Within r2SCAN+rVV10, the band of the antisymmetric Rh-Si stretch of SiH bonded to Cl and two Rh (one mode per cell) at the reacting site before the step SiH2Cl* → SiH2* + Cl* (earlier: SiH2Cl2 dissociates at its bond to Cl) on pristine Rh(111) slab (1.0 nm² surface cell) is found to have an average bond length for the stretching mode of 2.272 Å, a k<sub>∥</sub> (Cartesian, interatomic, along the bond) of 9.2 eV/Å² and a relative weight of the specified vibration in the band of 59 %.